Simulation summary

the reaction H2O* + O* → 2 OH* on Ru(0001) precovered with 9.8 CO per nm², 1.02 nm² cell | harmonic transition-state theory on optB88-vdW//rev-vdW-DF2 (remark: the same calculation in rev-vdW-DF2 missed its lab check on clean surfaces' barriers) | 200 °C forward rate constant per site at unit coverages, log10(k/s⁻¹): 6.5 | 300 °C forward rate constant per site at unit coverages, log10(k/s⁻¹): 7.6 | 400 °C forward rate constant per site at unit coverages, log10(k/s⁻¹): 8.4 | log10 of the site-normalized backward rate constant in s⁻¹ at unit coverages, 300 °C: 7.9
amorphous SiO2 (4.1 OH/nm²), etch step (*O)3Si(OH) + HF(g) + HF(g) → (*O)2SiF(OH) + *OH + HF(g) (HF breaking the Si-O back bond, with a second HF as the proton's relay), starting geometry around one Si atom: Si-O bonds of 1.60, 1.63, 1.64 and 1.64 Å, in a cell of 1.45 nm² | HSE06-D3(BJ)//r²SCAN+rVV10 (remark: not checked against measurements; a better way to the gas may need less; one patch of a glass that a learned potential made; one site of one small amorphous model; the surface is metastable, as it has a lower form) | reaction energy of the product desorption step: 0.22 eV
Mg interstitial in a-LaAlO3, charge state +2, averaged over the lowest-energy site in each cell | r²SCAN (remark: this method missed its lab check; a learned potential made the glass) | nearest-neighbour distance from Mg: 1.94 Å
Ni on Ti(0001) in pseudomorphic registry | r²SCAN+rVV10 | pseudomorphic strain of the layer relative to its own face-centred cubic (111) plane (positive when stretched): 19.5 %
pyridine adsorbed on GaN(0001), with OH on three in four of the top Ga atoms and H2O on the rest, adsorbed as the whole molecule, 0.95 per square nanometre | RPBE-D3//r²SCAN+rVV10 (remark: not checked against measurements; the slab has an unscreened polarization field; the surface is metastable, as it has a lower form) | adsorption energy (negative if bound): -0.65 eV
amorphous InGaZnO4 with a surface OH density of 6.9 nm⁻², surface O atom (bonded to Ga, and to Si of the adsorbate; 1.0 Å below the adsorbate-free surface's top heavy atom) beside reacted SiCl4 (split into Cl3Si (on O) and Cl (on Ga)), surface coverage 0.86 nm⁻² | PBEsol ΔSCF on r²SCAN+rVV10 geometries (remark: its lab check passed, but had no case like this; one small patch, and a learned potential made the glass; the surface is metastable, as it has a lower form; other products may be lower) | O 1s binding energy (referenced to the vacuum level of the adsorbate-free surface, calibrated to one measured line): 536.27 eV | ΔEB(O 1s) relative to the substrate line: 1.62 eV
gas-phase reaction AlH(CH3)I → Al(CH3) + HI | PBE0-D3(BJ) (remark: the same calculation in ωB97M-V missed its lab check on main-group barriers; the saddle lies below the separated products) | activation enthalpy ΔH‡ at 298 K, one step: 236.9 kJ mol⁻¹ | activation entropy at 298 K and 1 bar (one step): -9 J/(mol K)
ZrN (Fm-3m, cubic), neutral N-site vacancy (VN) | RPBE on r²SCAN geometries (remark: not checked against measurements) | E_f (N2 reference): 2.63 eV
HfO2 on In3GaZn2O8 (both amorphous), Hf atom (bonded to 6 O at 1.97 to 2.24 Å; 2.5 Å from the defect's centre; 0.6 Å into the amorphous HfO2 from the interface) at an O vacancy (charge +2; 1.6 Å into the amorphous In3GaZn2O8 from the interface) in a stack | HSE (remark: one small model of the interface; includes a wider rearrangement of the stack) | ground-state IAO charge of Hf: 1.55 e
amorphous In-Ga-Zn-O (In:Ga:Zn = 1:1:2), In atom (bonded to 5 O; to 6 O without the defect; 3.89 Å from the defect) at an O vacancy (charge +2; the missing O was bonded to 2 In and 1 Ga; nearest metals In at 2.2 Å, Ga at 2.5 Å, In at 2.5 Å, Zn at 3.4 Å and In at 3.9 Å) | LAK on r²SCAN geometries (remark: such values missed their lab check, which had only other elements; a learned potential made the glass; includes a lasting rearrangement of the glass) | indium-115 quadrupolar coupling C_Q: 105 MHz
amorphous gallium zinc oxide with an atomic Ga:Zn ratio of 1:5, Zn atom (bonded to 4 O; 2.63 Å from the defect) at interstitial H (charge -1; as a hydroxyl; nearest metals Ga at 2.4 Å, Zn at 2.5 Å, Zn at 2.5 Å, Zn at 2.6 Å and Zn at 3.0 Å) | LAK on r²SCAN geometries (remark: such values missed their lab check; a learned potential made the glass; it may ionize in a larger cell; metals trap two of the electrons, and in HSE06 such forms are almost never as stable as charge +1; includes a lasting rearrangement of the glass) | C_Q (e²qQ/h) of ⁶⁷Zn: 10.4 MHz
NiO(dmap) adsorbed on Ni(111), dmap: 1-dimethylamino-2-propoxide | optB88-vdW//rev-vdW-DF2 (remark: the same calculation in rev-vdW-DF2 missed its lab check) | formation energy w.r.t. Ni(s) + CH4(g) + H2O(g) + NH3(g) + H2(g): 3.42 eV